At the DFT-r2SCAN level, monoclinic U₂BaS₅ in P2₁/c, No. 14 shows a magnetic moment of 0.5 μB per atom.